Computed values

Calculations on the elementary step cyclo[C(CHCH<sub>2</sub>)CHCHCHCHCH]* + O* -> cyclo[C(CHCH)CHCHCHCHCH]* + OH* on the Mo(321) surface with rev-vdW-DF2 (remark: this method missed its lab check) yield a transition-state energy relative to the separately adsorbed reactants of 1.44 eV.